Compound; System; Functional; Remark; Result
the aqueous cleavage of the Ge-O bond of GeF3-OGe(OH)3 (a cluster model of GeO2) by HF with H3O⁺; 3 further explicit waters, etchant at 1 mol/L, its parts already together, associative path; ωB97M-V/SMD//B3LYP-D4; this method missed its lab check; "electronic energy of INT3 (adduct) relative to the separated reactants -127.5 kJ/mol; electronic energy of the fourth transition state relative to the separated reactants (Ge-O breaks and H transfer) -84.6 kJ/mol; ΔE_elec of the product complex vs. separated reactants -129.4 kJ/mol"
aqueous-phase reaction of HF, aided by H3O⁺, with the silicon nitride model compound Si(NH2)3-N(SiH3)2 to break the Si–N bond; 3 further explicit waters, etchant at 1 mol/L, its parts already together, associative path; ωB97M-V/SMD//B3LYP-D4; this method missed its lab check; "electronic energy of INT3 (adduct) relative to the separated reactants -174.1 kJ/mol; electronic energy of the fourth transition state relative to the separated reactants (Si-F forms) -147.3 kJ/mol; ΔE(INT4, adduct) vs. separated reactants -258.1 kJ/mol; electronic energy of the fifth transition state relative to the separated reactants (2 H transfers) -163.0 kJ/mol; relative electronic energy of adduct IM5 (separated reactants as zero) -189.7 kJ/mol; electronic energy of the sixth transition state relative to the separated reactants (Si-N breaks) -176.0 kJ/mol"
rupture of the Si–N linkage of Si(NHSiH3)2F-NHSiH3, a molecular model of silicon nitride, by HF together with HCl in aqueous medium; 3 further explicit waters, etchant at 1 mol/L, its parts already together, associative path; ωB97M-V/SMD//B3LYP-D4; this method missed its lab check; "electronic energy of INT3 (adduct) relative to the separated reactants -148.3 kJ/mol; ΔE_elec of hydrogen-transfer TS4 relative to infinitely separated reactants -124.3 kJ/mol; ΔE(INT4, adduct) vs. separated reactants -129.2 kJ/mol; electronic energy of the fifth transition state relative to the separated reactants (2 H transfers) -111.4 kJ/mol; relative electronic energy of adduct IM5 (separated reactants as zero) -180.8 kJ/mol; electronic energy of the sixth transition state relative to the separated reactants (Si-N breaks) -118.4 kJ/mol"
aqueous cleavage of the Si-N bond of Si(SiH3)(NH2)2-NHSiH3 (a cluster model of silicon-rich nitride) by acid hydrolysis with H3O⁺; 3 further explicit waters, etchant at 1 mol/L, associative path; ωB97M-V/SMD//B3LYP-D4; this method missed its lab check; "electronic energy of INT3 (adduct) relative to the separated reactants -133.6 kJ/mol; ΔE_elec of the product complex vs. separated reactants -177.6 kJ/mol"
Sn(OH)3-OSi(OH)3 + HF2⁻ reaction in water (Sn–O bond breaking, Sn silicate cluster model); 3 further explicit waters, etchant at 1 mol/L, a path on which the metal first binds the new group; ωB97M-V/SMD//B3LYP-D4; "this method missed its lab check; includes the metal's uptake of water; the metal may hold too few waters; forms with a further bridge, which can be much lower, were left out"; "electronic energy of the third intermediate relative to the separated reactants (with the bond whole and a new group other than water on the metal) -165.2 kJ/mol; electronic energy of TS4 (Sn–O bond cleavage) relative to the separated reactants -136.3 kJ/mol; ΔE_elec of the product complex vs. separated reactants -170.4 kJ/mol"
HF-induced splitting of the Si–N bond in a water-solvated silicon nitride cluster (SiF3-NH2); 3 further explicit waters, etchant at 1 mol/L, associative path; ωB97M-V/SMD//B3LYP-D4; this method missed its lab check; "electronic energy of INT3 (adduct) relative to the separated reactants -154.8 kJ/mol; electronic energy of the fourth transition state relative to the separated reactants (Si-N breaks and 3 H transfers) -71.3 kJ/mol; ΔE_elec of the product complex vs. separated reactants -159.9 kJ/mol"
hydrolysis of the Ge–O bond in the GeO2 cluster model Ge(OH)F2-OGe(OH)3 by H2O in aqueous solution; 3 further explicit waters, in pure water, associative path; ωB97M-V/SMD//B3LYP-D4; this method missed its lab check; "electronic energy of INT3 (adduct) relative to the separated reactants -61.6 kJ/mol; ΔE_elec of hydrogen-transfer TS4 relative to infinitely separated reactants -48.7 kJ/mol; ΔE(INT4, adduct) vs. separated reactants -62.5 kJ/mol; ΔE_el(TS5, Ge–O cleavage) vs. separated reactants -60.3 kJ/mol; ΔE_elec of the product complex vs. separated reactants -75.4 kJ/mol"
cleavage of the Si-N bond in Si(NH2)2F-NHSiH3 (Si3N4 cluster model) by aqueous HF in the presence of acetic acid; 3 further explicit waters, etchant at 1 mol/L, its parts already together, associative path; ωB97M-V/SMD//B3LYP-D4; this method missed its lab check; "electronic energy of INT3 (adduct) relative to the separated reactants -158.1 kJ/mol; ΔE_elec of hydrogen-transfer TS4 relative to infinitely separated reactants -155.4 kJ/mol; ΔE(INT4, adduct) vs. separated reactants -168.6 kJ/mol; electronic energy of the fifth transition state relative to the separated reactants (H transfer) -164.3 kJ/mol; relative electronic energy of adduct IM5 (separated reactants as zero) -192.8 kJ/mol; electronic energy of the sixth transition state relative to the separated reactants (Si-N breaks) -161.6 kJ/mol"
the aqueous cleavage of the Si-O bond of Si(OH)2-O in the ring Si(OH)2O(SiH2O) (a cluster model of strained SiO2) by OH⁻; 3 further explicit waters, etchant at 1 mol/L, associative path; ωB97M-V/SMD//B3LYP-D4; this method missed its lab check; "electronic energy of INT3 (adduct) relative to the separated reactants -137.5 kJ/mol; electronic energy of TS4 (Si–O bond cleavage) relative to the separated reactants -132.2 kJ/mol; ΔE_elec of the product complex vs. separated reactants -192.1 kJ/mol"
cleavage of the Ge–O bond by H2SO4 in water for the Ge(OH)3-OSiH3 cluster model of oxidized SiGe; 3 further explicit waters, etchant at 1 mol/L, its parts already together, associative path; ωB97M-V/SMD//B3LYP-D4; this method missed its lab check; "electronic energy of INT3 (adduct) relative to the separated reactants -49.7 kJ/mol; electronic energy of TS4 (Ge–O bond cleavage) relative to the separated reactants -24.8 kJ/mol; ΔE_elec of the product complex vs. separated reactants -34.2 kJ/mol"
Si–O bond cleavage in Si(OH)F2-OH via acid hydrolysis with H3O⁺ in water; 3 further explicit waters, etchant at 1 mol/L, associative path; ωB97M-V/SMD//B3LYP-D4; "this method missed its lab check; probably too high, as the hydronium must stay beside the bond"; "electronic energy of INT3 (adduct) relative to the separated reactants -22.0 kJ/mol; electronic energy of TS4 (Si–O bond cleavage) relative to the separated reactants -13.3 kJ/mol; ΔE_elec of the product complex vs. separated reactants -37.6 kJ/mol"
aqueous cleavage of the Si-N bond of Si(NH2)3-NHSiH3 (a cluster model of silicon nitride) by acetic acid; 3 further explicit waters, etchant at 1 mol/L, associative path; ωB97M-V/SMD//B3LYP-D4; this method missed its lab check; "electronic energy of INT3 (adduct) relative to the separated reactants -95.6 kJ/mol; ΔE_elec of hydrogen-transfer TS4 relative to infinitely separated reactants -49.2 kJ/mol; ΔE(INT4, adduct) vs. separated reactants -60.3 kJ/mol; electronic energy of the fifth transition state relative to the separated reactants (H transfer) -53.0 kJ/mol; relative electronic energy of adduct IM5 (separated reactants as zero) -66.3 kJ/mol; electronic energy of the sixth transition state relative to the separated reactants (Si-N breaks) -48.8 kJ/mol"
the aqueous cleavage of the Si-N bond of Si(NH2)F2-NHSiH3 (a cluster model of silicon nitride) by HF with H3O⁺; 3 further explicit waters, etchant at 1 mol/L, its parts already together, associative path; ωB97M-V/SMD//B3LYP-D4; this method missed its lab check; "electronic energy of INT3 (adduct) relative to the separated reactants -129.9 kJ/mol; electronic energy of the fourth transition state relative to the separated reactants (Si-F forms and 2 H transfers) -111.9 kJ/mol; ΔE(INT4, adduct) vs. separated reactants -184.8 kJ/mol; ΔE_el(TS5, Si–N cleavage) vs. separated reactants -134.0 kJ/mol; ΔE_elec of the product complex vs. separated reactants -188.9 kJ/mol"
acid hydrolysis of the Si–O bond in the SiO2 cluster model SiF3-OSi(OH)2F by aqueous H3O⁺; 3 further explicit waters, etchant at 1 mol/L, associative path; ωB97M-V/SMD//B3LYP-D4; "this method missed its lab check; probably too high, as the hydronium must stay beside the bond"; "electronic energy of INT3 (adduct) relative to the separated reactants -21.1 kJ/mol; electronic energy of TS4 (Si–O bond cleavage) relative to the separated reactants -7.8 kJ/mol; ΔE_elec of the product complex vs. separated reactants -22.9 kJ/mol"
aqueous cleavage of the Si-N bond of Si(SiH3)(NH2)2-NHSiH3 (a cluster model of silicon-rich nitride) by water; 3 further explicit waters, in pure water, associative path; ωB97M-V/SMD//B3LYP-D4; this method missed its lab check; "electronic energy of INT3 (adduct) relative to the separated reactants -49.1 kJ/mol; electronic energy of TS4 (Si–N bond cleavage) relative to the separated reactants -41.4 kJ/mol; ΔE_elec of the product complex vs. separated reactants -97.5 kJ/mol"
H3O⁺-promoted hydrolysis of the Si–N bond of the Si3N4 model cluster Si(NH2)2(OH)-NHSiH3 in water; 3 further explicit waters, etchant at 1 mol/L, associative path; ωB97M-V/SMD//B3LYP-D4; this method missed its lab check; "electronic energy of INT3 (adduct) relative to the separated reactants -118.5 kJ/mol; electronic energy of the fourth transition state relative to the separated reactants (2 H transfers) -84.0 kJ/mol; ΔE(INT4, adduct) vs. separated reactants -167.6 kJ/mol; ΔE_el(TS5, Si–N cleavage) vs. separated reactants -142.8 kJ/mol; ΔE_elec of the product complex vs. separated reactants -188.4 kJ/mol"
the aqueous cleavage of the Si-O bond of Si(NH2)2(OH)-OSiH3 (a cluster model of silicon oxynitride) by acid hydrolysis with H3O⁺; 3 further explicit waters, etchant at 1 mol/L, associative path; ωB97M-V/SMD//B3LYP-D4; this method missed its lab check; "electronic energy of INT3 (adduct) relative to the separated reactants -155.2 kJ/mol; electronic energy of the fourth transition state relative to the separated reactants (Si-O forms) -120.1 kJ/mol; ΔE(INT4, adduct) vs. separated reactants -136.1 kJ/mol; electronic energy of the fifth transition state relative to the separated reactants (3 H transfers) -100.6 kJ/mol; relative electronic energy of adduct IM5 (separated reactants as zero) -113.8 kJ/mol; electronic energy of the sixth transition state relative to the separated reactants (Si-O breaks) -104.9 kJ/mol"
hydrolysis of Si(OH)F2–OSiH3 (a cluster mimicking SiO2) at the Si–O bond promoted by HF(aq); 3 further explicit waters, etchant at 1 mol/L, associative path; ωB97M-V/SMD//B3LYP-D4; this method missed its lab check; "electronic energy of INT3 (adduct) relative to the separated reactants -19.2 kJ/mol; electronic energy of TS4 (Si–O bond cleavage) relative to the separated reactants -14.7 kJ/mol; ΔE_elec of the product complex vs. separated reactants -28.0 kJ/mol"
aqueous cleavage of the Sb-O bond of Sb(OH)2-OSb(OH)2 (a cluster model of the native oxide of a III-V compound of Sb) by F⁻; 3 further explicit waters, etchant at 1 mol/L, associative path; ωB97M-V/SMD//B3LYP-D4; this method missed its lab check; "electronic energy of INT3 (adduct) relative to the separated reactants -11.1 kJ/mol; ΔE_elec of the product complex vs. separated reactants -31.1 kJ/mol"
aqueous cleavage of the Si-O bond of SiF3-OB(OH)3⁻ (a cluster model of borosilicate glass) by HF with H3O⁺; 3 further explicit waters, etchant at 1 mol/L, its parts already together, associative path; ωB97M-V/SMD//B3LYP-D4; this method missed its lab check; "electronic energy of INT3 (adduct) relative to the separated reactants -134.0 kJ/mol; ΔE_elec of hydrogen-transfer TS4 relative to infinitely separated reactants -113.4 kJ/mol; ΔE(INT4, adduct) vs. separated reactants -113.8 kJ/mol; ΔE_el(TS5, Si–O cleavage) vs. separated reactants -99.1 kJ/mol; ΔE_elec of the product complex vs. separated reactants -119.3 kJ/mol"
the aqueous cleavage of the Si-N bond of Si(NH2)2F-NHSiH3 (a cluster model of silicon nitride) by HF; 6 further explicit waters, etchant at 1 mol/L, associative path; ωB97M-V/SMD//B3LYP-D4; this method missed its lab check; "electronic energy of INT3 (adduct) relative to the separated reactants -101.8 kJ/mol; electronic energy of the fourth transition state relative to the separated reactants (2 H transfers) -99.5 kJ/mol; ΔE(INT4, adduct) vs. separated reactants -171.6 kJ/mol; electronic energy of the fifth transition state relative to the separated reactants (H transfer) -136.3 kJ/mol; relative electronic energy of adduct IM5 (separated reactants as zero) -138.7 kJ/mol; electronic energy of the sixth transition state relative to the separated reactants (H transfer) -121.0 kJ/mol"
the aqueous cleavage of the Hf-N bond of Hf(NH2)3-NHHf(NH2)3 (a cluster model of a nitrogen-rich nitride of Hf) by H3PO4; 3 further explicit waters, etchant at 1 mol/L, a path on which the metal first binds the new group; ωB97M-V/SMD//B3LYP-D4; "this method missed its lab check; includes the metal's uptake of water; the metal may hold too few waters; forms with a further bridge, which can be much lower, were left out"; "electronic energy of the third intermediate relative to the separated reactants (with the bond whole and a new group other than water on the metal) -749.3 kJ/mol; ΔE_elec of hydrogen-transfer TS4 relative to infinitely separated reactants -705.8 kJ/mol; electronic energy of the fourth intermediate relative to the separated reactants (with the bond whole and a new group other than water on the metal) -722.1 kJ/mol; ΔE_el(TS5, Hf–N cleavage) vs. separated reactants -662.1 kJ/mol; ΔE_elec of the product complex vs. separated reactants -696.3 kJ/mol"
Ge-O bond breaking by H2SO4(aq) in GeO2 modeled as a Ge(OH)3-OGe(OH)3 cluster; 3 further explicit waters, etchant at 1 mol/L, its parts already together, associative path; ωB97M-V/SMD//B3LYP-D4; this method missed its lab check; "electronic energy of INT3 (adduct) relative to the separated reactants -52.0 kJ/mol; electronic energy of TS4 (Ge–O bond cleavage) relative to the separated reactants -42.5 kJ/mol; ΔE_elec of the product complex vs. separated reactants -50.6 kJ/mol"
aqueous-phase rupture of the Si–O linkage in Si(OH)F2-OSi(OH)3, a cluster mimicking SiO2, by HF2⁻ in the presence of NH4⁺; 3 further explicit waters, etchant at 1 mol/L, its parts already together, associative path; ωB97M-V/SMD//B3LYP-D4; this method missed its lab check; "electronic energy of INT3 (adduct) relative to the separated reactants -88.9 kJ/mol; electronic energy of TS4 (Si–O bond cleavage) relative to the separated reactants -87.9 kJ/mol; ΔE_elec of the product complex vs. separated reactants -99.6 kJ/mol"